Computed values

formula; case; functional; remark; result
SiH2Cl2/α-Al2O3(0001) (clean surface); molecular adsorbate, areal density 0.73 nm⁻²; r²SCAN+rVV10; "not checked against measurements; at best metastable, as a reacted form is lower in r2SCAN+rVV10"; adsorption energy E_ads (negative = exothermic) -0.93 eV
gaseous Al(O)Me⁻; doublet, anion of: methyloxoaluminium; ωB97X-D3(BJ); -; "zero-point vibrational energy 1.009 eV; ω_min (harmonic) 67 1/cm; highest harmonic vibrational frequency 3107 1/cm"